1. alpha-quartz germania (space group P3121), germanium-site tungsten, 1 out of 9: GGA-PBEsol (remark: doubtful) ΔE_sub 1.88 eV
2. BaMg2Si2 (space group I4/mmm), Al substituting for Mg, 1 in 10: PET-OMAD-S (machine-learned potential) ΔE_sub 0.20 eV
3. scandium oxyfluoride (ScOF) (space group Pnma), oxygen-site phosphorus, 1 out of 16: MACE-MPA-0+D3(BJ) (machine-learned potential) ΔE_sub 8.79 eV
4. lanthanum lutetium scandium oxide La4LuScO9 (space group Cm), oxygen-site chlorine (site 1 of 9), 1 out of 18: HSE (remark: doubtful: two programs disagree under PBEsol) ΔE_sub 2.50 eV
5. tetragonal BTO (space group P4mm), barium-site scandium, 1 out of 8: PET-OMAD-S (machine-learned potential) ΔE_sub 0.39 eV
6. intermetallic La2Rh3Zn (space group R-3m), zinc-site copper, 1 out of 4: HSE ΔE_sub 0.81 eV
7. Hf3TiS8 (space group R-3m), Nb substituting for Hf, 1 in 12: vdW-DF-C09 (remark: doubtful: it includes the strain energy of another functional's geometry) ΔE_sub 1.79 eV
8. intermetallic Ba2MgBi2 (space group C2/c), magnesium-site indium, 1 out of 6: LDA (remark: doubtful: it includes the strain energy of another functional's geometry) ΔE_sub 0.91 eV
9. intermetallic CaMg3 (space group P63/mmc), calcium-site strontium, 1 out of 12: PET-OMAD-S (machine-learned potential) ΔE_sub 0.21 eV
10. stannite CZGS (space group I-42m), zinc-site platinum, 1 out of 4: MS0 (remark: doubtful: it includes the strain energy of another functional's geometry) ΔE_sub 2.48 eV
11. intermetallic Ti2MoAl5 (space group P4/mmm), titanium-site zirconium (site 2 of 2), 1 out of 8: r²SCAN ΔE_sub 0.17 eV
12. ordered In0.5Al0.5P (space group Pm), phosphorus-site selenium (site 1 of 6), 1 out of 12: r²SCAN+D3(BJ)+SOC ΔE_sub 0.59 eV